First-principles data

formula & space group & system & theory & computed band-gap energy [eV] \\
\hline
V4C3 & C2/m & - & rVV10 & 0.00 \\
rhombohedral MgHfSe$_3$ & R-3 & - & HSE06 hybrid DFT & 2.04 \\
trigonal Ba$_3$SrTa$_2$O$_9$ & P-3m1 & -1% biaxial strain parallel to (0001) & HSE12s & 5.23 \\
hexagonal LiCaP & P-6m2 & - & PBE0 & 1.74 \\